DFT results

Calculations on GaAlN₂ (P-4m2) (at 7.5 GPa) with SG4 yield a cell volume per atom of 10.5 Å3/atom. With r²SCAN, we obtain for YZrGe (P4/nmm) a calculated bandgap of 0.00 eV.